First-principles data

Within r2SCAN+SOC, Ba3Hg10In (Immm) (relaxed using the r2SCAN functional, a the shortest axis and c the longest) is found to have a ballistic conductance per area (across the (001) plane) of 0.220 ×10¹⁵ S/m², a ballistic conductance per area (across the (100) plane) of 0.258 ×10¹⁵ S/m², a ballistic conductance per area (across the (010) plane) of 0.170 ×10¹⁵ S/m², a ballistic conductance per area (across the (110) plane) of 0.245 ×10¹⁵ S/m², a ballistic conductance per area (across the (101) plane) of 0.258 ×10¹⁵ S/m² and a ballistic conductance per area (across the (011) plane) of 0.191 ×10¹⁵ S/m².
NbNiGe (Pnma) (r2SCAN structure, axes b < a < c) was studied in r2SCAN + Boltzmann transport with a constant mean free path (remark: not checked against measurements), where its transverse orbital magnetoresistance Δρ/ρ (averaged over three axes, with field times mean free path at 100 T nm) equals 2.1 %, its transverse orbital magnetoresistance Δρ/ρ (averaged over three axes, with field times mean free path at 1000 T nm) equals 43 %, its longitudinal orbital magnetoresistance Δρ/ρ (averaged over three axes, with field times mean free path at 100 T nm) equals 1.3 % and its longitudinal orbital magnetoresistance Δρ/ρ (averaged over three axes, with field times mean free path at 1000 T nm) equals 22 %.
Within RPBE ΔSCF on r2SCAN+rVV10 geometries, a Cl atom (in Cl5W; bonded to W, and to 2 Rh of the surface) of reacted WCl6 (split into Cl5W (on Rh) and Cl (on Rh)) on uncovered (111) face of rhodium (adsorbed at a surface density of 1.01 × 10¹⁴ per cm²) (remark: its lab check passed, but had no case like this; other products may be lower) is found to have a core-level Cl 2p3/2 binding energy (from the Fermi level, calibrated to one measured line) of 198.62 eV.
Within HSE06 on r2SCAN+rVV10 geometries, Pca21-phase ZrO2 with aluminum on 6.25% of its cation sites, 1.56% of its O sites vacant to compensate and a further 1.56% vacant without compensation (0 GPa, one Zr30Al2O62 quasirandom supercell, spatially uniform +P to −P switching, cross-plane oxygen motion through Pbcm) is found to have a calculated band gap (at the transition state) of 1.92 eV.
interstitial chlorine in amorphous indium zinc oxide (In:Zn = 1:5) (charge -1, as a chloride ion, with Cl bonded to Zn at 2.45 Å, Zn at 2.46 Å, Zn at 2.51 Å, In at 2.73 Å) was studied in DFT (r2SCAN) (remark: a learned potential made the glass), where its highest harmonic wavenumber of the defect's atoms, with the host held equals 277 cm-1 and its Bader charge of that Cl equals -0.69 e.
Within DFT-PBEsol, wurtzite Ga0.75Sc0.25N with Y on 12.5% of the cation sites (stress-free, one quasi-random Ga30Sc12Y6N48 cell, lowest unconstrained path found for polarization reversal in 48 formula units) (remark: not checked against measurements) is found to have a switching barrier of 64.4 meV per formula unit.
Within r2SCAN (VASP), B in an interstitial site at the intrinsic (111) stacking fault in Ag (silver) (Fm-3m) (referenced to its energetically preferred bulk position) (remark: not checked against measurements) is found to have a site energy (0.0 Å from the fault's middle, beside 6 Ag) of -0.134 eV, a site energy (2.4 Å from the fault's middle, beside 6 Ag) of -0.058 eV and a site energy (4.8 Å from the fault's middle, beside 6 Ag) of 0.000 eV.
the gas-phase dissociative electron attachment e⁻ + HfF2(OH) → HfF2⁻ + OH was studied in B2GP-PLYP-D3(BJ)//ωB97X-D3(BJ) (remark: not checked against measurements), where its thermochemical threshold energy at 0 K equals 4.74 eV.
a Si dangling bond (backed by two O and one Si) near the interface of SiO2 on Si0.75Ge0.25(110) strained to Si (1.4 Å into the amorphous SiO2 from interface 1, total charge 0, reaction: Si• + NH3 → Si-NH2 + H) was studied in r2SCAN+rVV10 (remark: one path at one site in one model; the released atom ends up bonded, not free; an end point may not be fully relaxed; more than one step, with one saddle converged; not checked against measurements), where its forward barrier equals 0.20 eV.
Within r2SCAN+rVV10, Zn-doped rocksalt GaN with 12.5% cation substitution and charge-compensating vacancies on 4.17% of the nitrogen sites (fully relaxed, single Ga42Zn6N46 SQS) is found to have a volume per cation site of 19.10 Å³.
Within DD-RSH-CAM, an As substitutional on Mo (AsMo) in rhombohedral molybdenum disulfide (remark: this method missed its lab check) is found to have a highest stable charge of 0.00 e.
Within one-shot HSE06 on r2SCAN+rVV10 orbitals and geometries, a free-standing (111) slab of polar orthorhombic (Pca21) Hf0.5Zr0.5O2 with 4 cation layers (polarization along the c axis, alternating Hf/Zr layers, OH⁻ added to the positive side and H⁺ to the negative side, 1 of each per 45 Å² surface cell) (remark: not checked against measurements; sensitive to the arrangement of H; the k-mesh can miss a band edge) is found to have an electron affinity (from the bulk band edge, polarization's positive face) of 1.94 eV and an electron affinity (from the bulk band edge, polarization's negative face) of 1.47 eV.
Within hybrid DFT (HSE06), a N vacancy (VN) in AlN (aluminum nitride) (charge 0, spin 1/2, about Cs symmetry, nucleus: Al with 4 N at 1.88 to 1.90 Å, 5.89 Å from the atom with the most spin, mean of 2 alike) (remark: the isotropic part lacks core polarization) is found to have an isotropic ²⁷Al hyperfine coupling a of 9.81 MHz and an axial ²⁷Al hyperfine coupling b (A∥ = a + 2b) of 1.02 MHz.
Within PBE0-D3(BJ)//ωB97X-D3(BJ), gaseous Al(NEt2) (name: (diethylamido)aluminium) (remark: not checked against measurements) is found to have an adiabatic ionization energy of 7.47 eV.
An O atom (bonded to 3 In and 1 Ga; to 2 In and 1 Ga without the defect; 3.57 Å from the defect) at an O vacancy (charge +2; the missing O was bonded to 1 In and 2 Ga; nearest metals Ga at 1.8 Å, Ga at 2.2 Å, In at 2.7 Å, Ga at 3.5 Å and Ga at 3.5 Å) in amorphous In-Ga oxide (In:Ga = 1:2) was studied in DFT (r2SCAN) (remark: such values missed their lab check; a learned potential made the glass; includes a lasting rearrangement of the glass; the sign means little, as η is near 1), where its quadrupole coupling C_Q of ¹⁷O equals 2.64 MHz and its field-gradient asymmetry η equals 0.99.
An O atom (bonded to 2 In, 1 Ga and 1 Zn at 1.86 to 2.56 Å) in InGaZnO4 (amorphous, low density, 4.75 g/cm³) (pristine structure from quench run 3) was studied in HSE06 on r2SCAN geometries (remark: such values missed their lab check; a learned potential made the glass; the sign means little, as η is near 1), where its quadrupole coupling C_Q of ¹⁷O equals -3.24 MHz.
The etch step (*Si)2(*SiH)SiH + H2O(g) → (*Si)2(*SiH)Si(OH) + H2(g) (H2O replacing H) on Si(100)-(2×1):H with one H on each dimer atom (surface area of 1.18 nm² per cell) was studied in RPBE//r2SCAN+rVV10 (remark: not checked against measurements), where its adsorption energy before reaction (negative if bound) equals 0.11 eV, its reaction energy (from the separated reactants to the separated products) equals -0.39 eV, its reaction energy (from the separated reactants to the adsorbed products, before desorption) equals -0.31 eV and its desorption energy of the gaseous product equals -0.08 eV.
The reaction O-H* + WOCl4 → O-WOCl3* + HCl on amorphous Al2O3 with 7.2 OH per nm² (1.11 nm² cell, gas at 10 Pa) was studied in transition-state theory on HSE06-D3(BJ)//r2SCAN+rVV10 (remark: r2SCAN+rVV10 missed its lab check on sticking probabilities; a higher saddle may lie on the way; includes a surface proton's move; one patch of a glass that a learned potential made; other bonds change too; the slab has a lower form), where its log10 of the net rate per site in s⁻¹, ignoring competing reactions (150 °C) equals 4.1, its log10 of the net rate per site in s⁻¹, ignoring competing reactions (250 °C) equals 4.1, its log10 of the net rate per site in s⁻¹, ignoring competing reactions (350 °C) equals 4.1 and its log10 of the net rate per site in s⁻¹, ignoring competing reactions (450 °C) equals 4.0.
the polar dissociation of an isolated IrCl3(OH) molecule to IrCl3⁺ and OH⁻ by electron impact was studied in CCSD(T)//ωB97X-D3(BJ) (remark: not checked against measurements; a ground state's spin is unsure), where its thermochemical threshold energy at 0 K equals 10.14 eV.
Within PBE0-D3(BJ)/SMD//B3LYP-D4, the rupture of the Si–N bond of SiF3-NHSiH3 (a model cluster for silicon nitride) by a water molecule with the aid of the F⁻ anion in aqueous solution (with 3 extra explicit water molecules and 1 M etchant, via an associative route) (remark: this method missed its lab check) is found to have a Gibbs energy of the third intermediate relative to the separated reactants (adduct, 25 °C) of -46.2 kJ/mol, a Gibbs energy of the fourth transition state relative to the separated reactants (Si-F breaks, 25 °C) of 20.7 kJ/mol, a Gibbs energy of the fourth intermediate relative to the separated reactants (adduct, 25 °C) of -19.2 kJ/mol, a Gibbs energy of the fifth transition state relative to the separated reactants (Si-O forms, 25 °C) of 7.8 kJ/mol, a Gibbs energy of the fifth intermediate relative to the separated reactants (adduct, 25 °C) of -17.7 kJ/mol and a Gibbs energy of the sixth transition state relative to the separated reactants (Si-N breaks and H transfer, 25 °C) of -5.5 kJ/mol.
Within r2SCAN on r2SCAN+rVV10 geometries, a free-standing (110) film of 4 cation layers cut from non-polar orthorhombic (Pbcn) HfO2 (indexed on a 4.9 × 5.7 × 5.2 Å cell, with 3 H2O taken up on each face per 39 Å² cell) (remark: the same calculation in r2SCAN+rVV10 missed its lab check) is found to have a surface energy (mean of both faces, relative to the crystal and free H2O at 0 K) of -0.30 J/m² and an energy change from the bare film (per H2O taken up, negative if favorable) of -1.562 eV.
the Kr–Ta pair (neutral atoms, isolated) (lowest electronic state found, relative to the separated-atom limit) was studied in scalar-relativistic PBE0 (remark: not checked against measurements), where its interaction energy (0.35 Å apart) equals 8954.5 eV, its interaction energy (0.4 Å apart) equals 6118.6 eV, its interaction energy (0.45 Å apart) equals 4316.5 eV, its interaction energy (0.5 Å apart) equals 3097.3 eV, its interaction energy (0.6 Å apart) equals 1621.9 eV and its interaction energy (0.7 Å apart) equals 910.0 eV.
Within DFT-PBEsol, antipolar orthorhombic Pbca HfO2 with cation fractions of 6.25% scandium and 6.25% tantalum (fully relaxed, single Hf28Sc2Ta2O64 SQS) (remark: not checked against measurements) is found to have an energy relative to the polar Pca21 phase of -15.2 meV per formula unit.
An O atom (bonded to 2 In and 2 Ga at 1.95 to 2.29 Å) in a-In–Ga–Zn–O with cation ratio In:Ga:Zn = 1:4:1 (pristine structure from quench run 2) was studied in DFT (r2SCAN) (remark: such values missed their lab check; a learned potential made the glass), where its quadrupole coupling C_Q of ¹⁷O equals -2.53 MHz and its field-gradient asymmetry η equals 0.71.
Within DFT (r2SCAN), a Ga atom (bonded to 5 O; 2.75 Å from the defect) at interstitial H (charge -1; as H on metal; nearest metals Ga at 1.6 Å, Zn at 2.1 Å, Ga at 2.7 Å, Ga at 3.1 Å and Ga at 3.2 Å) in a-In–Ga–Zn–O with cation ratio In:Ga:Zn = 1:2:1 (remark: not checked against measurements; a learned potential made the glass; usually not the lowest form at this charge; includes a lasting rearrangement of the glass; without the cell's charged background, about 0.2 eV higher per unit of positive charge; with the core hole its sign may differ) is found to have an initial-state Ga 1s binding-energy shift (relative to its element's mean in the defect-free film) of 0.11 eV and an initial-state Ga 1s binding-energy shift (relative to the same atom without the defect) of 0.31 eV.
Within PBE0-D3(BJ)/SMD//B3LYP-D4, the reaction of NH3 with Si(OSiH3)2F–OSiH3 (model compound for SiO2) that cleaves the Si–O linkage in aqueous solution (with 3 extra explicit water molecules and 1 M etchant, via an associative route) (remark: this method missed its lab check; the change with temperature is unreliable) is found to have a log10 of the Eyring rate per bond in s⁻¹ (80 °C, 1 mol/L of etchant) of -0.9.
Within DFT (r2SCAN), P on S's site in zinc-blende ZnS (F-43m) (in its lowest form at each charge) (remark: not checked against measurements) is found to have a lowest principal value of the elastic dipole (positive if it expands the crystal) (charge +1, Fermi level at the valence band top) of 2.6 eV, a middle principal value of the elastic dipole (positive if it expands the crystal) (charge +1, Fermi level at the valence band top) of 10.2 eV and a highest principal value of the elastic dipole (positive if it expands the crystal) (charge +1, Fermi level at the valence band top) of 12.3 eV.
A P substitutional on Si (PSi) in alpha-quartz silica (ground-state configuration in each charge state) was studied in hybrid DFT (HSE06) (remark: not checked against measurements), where its transition level above the valence band top at a hydrostatic volume change of -1.5% (+1/-1) equals 5.904 eV, its transition level above the valence band top at a hydrostatic volume change of +1.5% (+1/-1) equals 5.837 eV, its transition level above the valence band top at -2% biaxial strain in the (001) plane (+1/-1) equals 5.995 eV, its transition level above the valence band top at +2% biaxial strain in the (001) plane (+1/-1) equals 5.711 eV, its transition level above the valence band top at -1% strain under uniaxial stress along [100] in the most favourable orientation (+1/-1) equals 5.902 eV and its transition level above the valence band top at +1% strain under uniaxial stress along [100] in the most favourable orientation (+1/-1) equals 5.823 eV.
Within r2SCAN + a Boltzmann size-effect model, ε-Ti2N (P42/mnm) ((111) top surface, current along [10-1], single crystal with fully diffuse surfaces) (remark: not checked against measurements; its bulk resistivity comes from a calculation that missed its lab check) is found to have a square-wire resistivity at 295 K (5 nm wide) of 66.8 μΩ cm, a square-wire resistivity at 295 K (10 nm wide) of 48.0 μΩ cm and a square-wire resistivity at 295 K (20 nm wide) of 38.9 μΩ cm.
Within r2SCAN + T-matrix and Boltzmann transport, a P substitutional on Si (PSi) in zinc blende GeSi (ordered approximant, net defect charge +1 e, 1×10²⁶ defects/m³, e-ph scattering omitted) (remark: this method missed its lab check on dopants that give free carriers; the real, disordered material conducts heat much less well) is found to have a lattice thermal conductivity at 200 K of 173 W/(m K), a lattice thermal conductivity at 400 K of 87.8 W/(m K) and a lattice thermal conductivity at 600 K of 57.7 W/(m K).
Within hybrid DFT (HSE06), a C–P defect pair (CN–PSi) in beta-silicon nitride (P63/m) (charge -1, spin 1/2, on the N site with 3 Si at a mean 1.74 Å, about Cs symmetry, nucleus: N with 1 P at 1.73 Å and 2 Si at 1.73 to 1.75 Å, 1.73 Å from the atom with the most spin) (remark: this charge is never the stable one) is found to have a principal ¹⁴N hyperfine value (smallest in size) of 9.49 MHz, a principal ¹⁴N hyperfine value (middle in size) of 9.75 MHz, a principal ¹⁴N hyperfine value (largest in size) of 11.8 MHz and a core-polarization part of the isotropic ¹⁴N hyperfine coupling of -0.03 MHz.
a parallel-oriented vdW heterobilayer of SnS2 on GaS whose stacking order changes from AbbA BcA to AbbA CaB by in-plane translation (stacking listed bottom to top, anions in uppercase, layers strained to a common in-plane lattice constant) was studied in r2SCAN+rVV10 (remark: not checked against measurements), where its sliding barrier (out of AbbA BcA stacking) equals 15.30 meV per unit cell, its sliding barrier per area (out of AbbA BcA stacking) equals 1.354 meV/Å² and its sliding barrier (out of AbbA CaB stacking) equals 11.90 meV per unit cell.